Task: estimate the DFT-PBEsol result for Y2CuZn4Ga3 in P-4m2 (+1% biaxial strain in the (100) plane).
Answer: DOS within ~0.2 eV of EF 0.357 states/eV per atom, E(ε) − E(0) 1.898 meV/atom and average in-plane stress (tensile positive) 1.630 GPa

Q: What does DFT-PBEsol give for Mg2HgC3N6 in C2/m (remark: without LO-TO splitting)?
A: The top zone-centre optical mode is 2076 cm⁻¹.

Q: What does DFT-PBEsol give for Rb2SrCdAs2 in P-4m2?
A: The atomic volume is 32.6 Å³ per atom.

Task: estimate the DFT (r2SCAN) result for CsY2Br7 in Cmmm.
Answer: atomic volume 36.4 Å³ per atom

Task: estimate the DFT-PBEsol result for Sc2In2C in R-3m (remark: doubtful: the cell is unstable against strain in DFT).
Answer: second-order elastic constant C11 146.5 GPa, second-order elastic constant C12 58.78 GPa, second-order elastic constant C13 28.44 GPa, second-order elastic constant C33 186.5 GPa and second-order elastic constant C44 -30.78 GPa

Task: estimate the hybrid DFT (HSE06) result for Sr2SH2 in P-3m1 (under +4.5% shear between [1-100] and [0001]).
Answer: calculated band gap 2.79 eV

Q: What does DFT (r2SCAN) give for BaAg2IrF8 in P2/m (+4.5% (100) biaxial strain, out-of-plane dimension fixed)?
A: The DOS within ~0.4 eV of EF is 0.330 states/eV per atom, the spin polarization near the Fermi level is -74.77 %, the maximum local spin moment is 0.675 μB, the E(ε) − E(0) is 19.71 meV/atom and the average in-plane stress (tensile positive) is 4.453 GPa.

Task: estimate the vdW-DF2 result for CaH2F4 in Fddd.
Answer: harmonic average of the effective mass of holes over crystal directions 4.410 m_e

Q: What does WC give for Ta2Co6B in Fm-3m (spins ferromagnetic) (remark: doubtful: differences from other cells or methods may come from unequal k-meshes, smearings or other settings)?
A: The spin polarization near the Fermi level is -12.13 % and the maximum local spin moment is 0.080 μB.

Q: What does DFT (r2SCAN) give for PdNi3Si2 in P-6m2?
A: The formation energy per atom is -0.38 eV per atom.

Q: What does WC give for Ti3CoPd2Ge3 in Amm2 (remark: doubtful: it includes the strain energy of another functional's geometry)?
A: The formation energy per atom is -0.70 eV per atom.

Task: estimate the PET-OMat-S (machine-learned potential) result for Sr2Au6Sn in C2/m.
Answer: lowest optical-branch frequency at the BZ center (negative for an imaginary mode) 39.59 cm⁻¹